Calculations on Cd3Sc3As3SeS2 (Cm) with PBEsol (remark: doubtful: it relaxed to a cell whose proportions differ from the given one's by over 8%) yield a K0 of 56 GPa.